Simulation summary

AgInSn intermetallic (No. 46); DFT (PBEsol) (remark: without LO-TO splitting); ω_max(Γ) 169 cm^-1